- Pt4Zn2InGa (space group Amm2): GGA-PBEsol (remark: doubtful: the cell and its end members may not have kept one structure) mixing energy relative to Pt₄Zn₃Ga and Pt₄In₃Ga in the I4/mmm structure 26.6 meV/atom